* low quartz (SiO₂), C_Si–Ga_Si, charge -1, C1 symmetry, local vibrational mode: the highest of 5, mainly a stretch of O-C: DFT (r2SCAN) (remark: may lie within the host's longitudinal optical band) proportion of the vibrational mode's kinetic energy localised on the carbon of the defect 0.35, fraction of the mode's kinetic energy on one O atom 1.33 Å from the defect C atom 0.23, polar angle θ of the displacement relative to c (defect C) 40 degrees